Computed values

According to DD-RSH-CAM, Ir on Al's site in InAl7N8 in Cm (an ordered alloy, on the 4b site with 4 N neighbours at a mean 1.90 Å) has an emission FWHM at 300 K for electron capture in charge state +1 of 0.61 eV.